Calculated properties

Ag2AlAu2 in C2/m
functional: PET-OMAD-S (machine-learned potential)
Debye temperature (elastic): 192.1 K

CoCrCu2O4 in C2/m
functional: PBEsol
Debye temperature (elastic): 495.0 K